{"compound": "near-interface dangling-bond defect on a C atom bonded to three Si atoms, in SiO₂ on the polar (0001)/(000-1) surfaces of 4H-SiC", "system": "0.8 Å into the 4H-SiC from interface 2, the C face, (000-1), of 4H-SiC against SiO2, total charge 0, reaction: C-H + HCl → C-Cl + H2", "method": "r2SCAN meta-GGA", "remark": "one path at one site in one model; an end point may not be fully relaxed; not checked against measurements", "energy of the activated complex (ref. charge-neutral passivated site alone and free HCl) [eV]": 6.33, "reaction energy referenced to isolated reactants, with the products fully separated [eV]": 2.01}
{"compound": "clean m-HfO₂(-111)", "system": "surface O atom (bonded to 2 Hf, and to W of the adsorbate; 0.2 Å above the adsorbate-free surface's top heavy atom) beside the adsorbed product of the step WF6 → WF5* + F*, at a coverage of 0.76/nm²", "method": "HSE06 ΔSCF on r²SCAN+rVV10 geometries", "remark": "its lab check passed, but had no case like this; the product may have lower forms", "O 1s BE (vs. E_vac of the adsorbate-free surface, one-point calibration to experiment) [eV]": 536.38, "oxygen 1s core-electron binding energy shift (ΔCEBE) from the same level in the substrate [eV]": 0.90}
{"compound": "single adatom of Mn at a step of type A (square microfacet) on Ru(0001)", "method": "r²SCAN+rVV10", "remark": "the slab's magnetism may be an artefact", "E(step foot) − E(terrace) [eV]": -0.926}
{"compound": "pristine Mo(110) slab", "system": "band of the wag of H bonded to Mo and Si (one mode per cell) at the reacting site after the step SiH3(NiPr2) → SiH3* + NiPr2*, computational cell 1.1 nm² in area", "method": "r²SCAN+rVV10", "remark": "not checked against measurements; the product may have lower forms", "infrared band strength per cell for out-of-plane polarisation [km/mol]": 0.0}
{"compound": "low-quartz SiO₂ (0001) surface covered with geminal silanols at 9.7 OH groups per nm²", "system": "etch step (*O)2SiF(OH) + HF(g) + NH3(g) → (*O)2SiF2 + H2O(g) + NH3(g) (HF replacing OH, with NH3 as the proton's relay), simulation box with 1.44 nm² in-plane area", "method": "RPBE//r²SCAN+rVV10", "remark": "r2SCAN+rVV10 missed its lab check on barriers; a higher saddle may lie on the way; the saddle covers only a later part of the step; the saddle covers only part of the step; the saddle may be that of another motion", "reverse barrier from the adsorbed products [eV]": 0.48}
{"compound": "I-adsorbed Nb(110) (θ = 13.0 I/nm², initially adsorbate-free surface)", "system": "periodic surface cell, 0.92 nm² in area", "method": "RPBE//r²SCAN+rVV10", "remark": "a rebuilt layer, which a real surface needn't reach; r2SCAN+rVV10 missed its lab check on level shifts", "electron work function [eV]": 4.68, "work function change upon surface modification [eV]": 0.30}
{"compound": "a-In-Ga-O (cation ratio In:Ga = 3:1)", "system": "O atom (bonded to 4 In; 3.97 Å from the defect) at interstitial H (charge +1; as a hydroxyl; nearest metals Ga at 2.5 Å, In at 2.5 Å, Ga at 2.7 Å, In at 2.7 Å and Ga at 3.0 Å)", "method": "r2SCAN meta-GGA", "remark": "not checked against measurements; a learned potential made the glass; includes a lasting rearrangement of the glass; without the cell's charged background, about 0.2 eV higher per unit of positive charge; with the core hole its sign may differ", "initial-state chemical shift of the O 1s binding energy from its mean in the defect-free film [eV]": -0.28, "initial-state O 1s core-level binding energy shift relative to the same atom in the defect-free structure [eV]": 0.04}
{"compound": "a-InGaZnO (In:Ga:Zn = 5:1:6)", "system": "Zn atom (bonded to 4 O at 1.89 to 2.08 Å), pristine structure from quench run 6", "method": "r2SCAN meta-GGA", "remark": "such values missed their lab check; a learned potential made the glass", "C_Q(⁶⁷Zn) [MHz]": 17.4, "quadrupolar asymmetry": 0.86}
{"compound": "Si", "system": "Zn_Si-Bi_Si, charge 0, spin 1/2, about Cs symmetry, nucleus: Si with 4 Si at 2.36 Å, 3.75 Å from the atom with the most spin, mean of 2 alike", "method": "HSE06 hybrid DFT", "remark": "probably depends on the cell's size; the isotropic part lacks core polarization", "weakest principal silicon-29 hyperfine coupling [MHz]": -5.14, "intermediate-magnitude principal value of the ²⁹Si hyperfine tensor [MHz]": -5.53, "²⁹Si principal hyperfine coupling constant of largest magnitude [MHz]": -18.7}
{"compound": "a-In-Zn-O (cation ratio In:Zn = 5:1)", "system": "O atom (bonded to 4 In and 1 Zn; 3.97 Å from the defect) at interstitial H (charge +1; as a hydroxyl; nearest metals In at 2.6 Å, In at 2.6 Å, In at 2.6 Å, In at 2.8 Å and Zn at 2.8 Å)", "method": "r2SCAN meta-GGA", "remark": "not checked against measurements; a learned potential made the glass; includes a lasting rearrangement of the glass; without the cell's charged background, about 0.2 eV higher per unit of positive charge; with the core hole its sign may differ", "initial-state chemical shift of the O 1s binding energy from its mean in the defect-free film [eV]": 0.27, "initial-state O 1s core-level binding energy shift relative to the same atom in the defect-free structure [eV]": 0.00}
{"compound": "fluorite CeO₂", "system": "Hf_Ce center", "method": "DD-RSH-CAM", "lower end of the stable charge-state range [e]": 0.00}
{"compound": "gaseous NiI2", "method": "ωB97X-D3(BJ)", "permanent electric dipole moment (μ) [D]": 0.00}
{"compound": "Ni(dmap)2 adsorbed on Ni/Si-terminated NiSi(111)", "system": "dmap: 1-dimethylamino-2-propoxide", "method": "detailed balance with unit sticking on optB88-vdW//rev-vdW-DF2", "remark": "the same calculation in rev-vdW-DF2 missed its lab check on binding energies; some starts fell apart, so it may be short-lived", "desorption rate constant at 200 °C, log10(k/s⁻¹)": -33.7, "desorption rate constant at 300 °C, log10(k/s⁻¹)": -24.8, "desorption rate constant at 400 °C, log10(k/s⁻¹)": -18.6}
{"compound": "Cl on O's site in amorphous In-Ga-Zn oxide (In:Ga:Zn = 10:1:1)", "system": "at an O site originally bonded to Ga at 1.86 Å, In at 2.18 Å, In at 2.24 Å, In at 2.28 Å", "method": "HSE06 hybrid DFT", "remark": "a learned potential made the glass; not checked against measurements; one site in one model; includes a lasting rearrangement of the glass", "Fermi level, counted upwards from the conduction band minimum, at which the ion takes two electrons and parts into a neutral O vacancy and a distant ion (charge +1) [eV]": 0.67}
{"compound": "gaseous Al(OiPr)3", "system": "name: triisopropoxoaluminium", "method": "binary-encounter-Bethe (BEB) theory on Hartree-Fock orbitals with an ωB97M-V threshold", "remark": "this method missed its lab check", "peak total electron-impact ionisation cross-section [Å²]": 30.3}
{"compound": "Si₂N₂O", "space_group": "Cmc2₁", "system": "F_O-F_O, charge -1, spin 1/2, about Cs symmetry, nucleus: Si with 3 N at 1.74 to 1.77 Å, 2.94 Å from the atom with the most spin, mean of 2 alike", "method": "PBEsol on HSE06 geometries", "remark": "this charge is never the stable one", "Voronoi spin population of the atom [electrons]": 0.030}
{"compound": "HfO₂/SiO₂ gate stack on Si(001)", "system": "Hf atom (bonded to 6 O at 1.95 to 2.47 Å; 2.5 Å from the defect's centre; 0.6 Å into the amorphous HfO2 from the SiO2/HfO2 interface nearest the channel's upper face) at an O vacancy (charge 0; 1.6 Å into the amorphous HfO2 from the SiO2/HfO2 interface nearest the channel's upper face) in a stack", "method": "r²SCAN ΔSCF on HSE06 geometries", "remark": "atoms' shifts narrowly missed their lab check; one small model of the interface; atoms move off their sites; the defect has rebonded away from its first site; without the defect, a final state kept from drawing electrons into an empty level; a final state kept from drawing electrons into an empty level; the frozen core made Hf's shifts 21% too large in test molecules", "E_B(Hf 4f, with defect) − E_B(Hf 4f, same atom without defect) [eV]": -0.68}
{"compound": "a-InGaZnO (In:Ga:Zn = 3:1:1)", "system": "In atom (neighbours O at 2.08, 2.08, 2.10, 2.18 and 2.34 Å; nearest metal Zn at 3.13 Å; 4.15 Å from the defect) at an O vacancy holding one H (charge 0; as H on metal; the missing O was bonded to 2 In and 2 Zn; nearest metals Zn at 1.8 Å, In at 2.1 Å, Zn at 2.5 Å, In at 2.5 Å and Zn at 3.7 Å)", "method": "HSE06 on r²SCAN geometries", "remark": "not checked against measurements; a learned potential made the glass; it may ionize in a larger cell; this method's Ga and In couplings were 30 to 70% too small in two measured radicals; the isotropic part lacks core polarization; this form is never the stable one in HSE06", "¹¹⁵In isotropic hyperfine coupling constant [MHz]": 125, "smallest-magnitude principal value of the ¹¹⁵In hyperfine tensor [MHz]": 123, "A_mid(¹¹⁵In) (hyperfine principal value of intermediate magnitude) [MHz]": 123, "largest-magnitude eigenvalue of the In-115 hyperfine matrix [MHz]": 129}
{"compound": "AlN", "system": "Ga_Al-C_N, charge-state-specific ground-state geometry", "method": "DD-r²SCAN", "remark": "its two charges lie on unlike sites or axes; not checked against measurements", "(0/-) acceptor level above the valence band [eV]": 2.22, "d(E_T − E_V)/dp, 0/-1 level [meV/GPa]": 4, "d(E_C − E_T)/dp, 0/-1 level [meV/GPa]": 40}
{"compound": "MgZnSe₂", "space_group": "P-4m2", "system": "Ta_Zn center, alloy with ordered site occupancies", "method": "DD-RSH-CAM", "remark": "spin-orbit coupling matters here, and is left out; less sure for a partly filled d or f shell", "(3+/2+) triple donor level above the valence band [eV]": 0.80, "(3+/2+) triple donor level below the conduction band [eV]": 2.95, "(2+/+) double donor level above the valence band [eV]": 1.46, "(2+/+) double donor level below the conduction band [eV]": 2.29, "(+/0) donor level above the valence band [eV]": 3.17, "(+/0) donor level below the conduction band [eV]": 0.59}
{"compound": "PF adsorbed on Si-terminated Mo5Si3(110)", "method": "optB88-vdW//rev-vdW-DF2", "remark": "the same calculation in rev-vdW-DF2 missed its lab check", "ΔE_form with HF, PH₃ and H₂ gases as the energy reference [eV]": -1.45}
{"compound": "the reaction TaBr5* → TaBr4* + Br* on Si-terminated TaSi2(10-12) precovered with 3.9 N(CH3)2 per nm²", "system": "1.53 nm² cell", "method": "harmonic transition-state theory on optB88-vdW//rev-vdW-DF2", "remark": "the same calculation in rev-vdW-DF2 missed its lab check on clean surfaces' barriers; the surface itself rearranges; may be too fast, as any rise to the separated fragments isn't counted", "log10 of the probability of reaction per impinging gas molecule at 300 °C, provided the layer does not block it": -2.3}
{"compound": "cubic BN", "system": "V_B-S_N, charge state -1, total spin 1/2, approximate point group C3v", "method": "HSE06 hybrid DFT", "integrated spin density summed over all B sites [electrons]": 0.06, "integrated spin density summed over all N sites [electrons]": 0.61, "integrated spin density summed over all S sites [electrons]": 0.33}
{"compound": "HfZrO₄", "space_group": "Pc", "system": "Hᵢ-Y_Hf, polar orthorhombic phase, Hf and Zr in alternate (001) planes, charge -2, atom: O with 2 Zr at 2.08 to 2.32 Å, 1 Hf at 2.18 Å, 1 Y at 2.23 Å and 2 O at 2.42 to 2.44 Å, 2.2 Å from the defect", "method": "PBEsol ΔSCF on r²SCAN geometries", "remark": "such values missed their lab check", "oxygen 1s core-electron binding energy minus its value at the same site in the defect-free lattice [eV]": -0.38, "O 1s BE shift referenced to the mean over O sites in the pristine host [eV]": -0.61}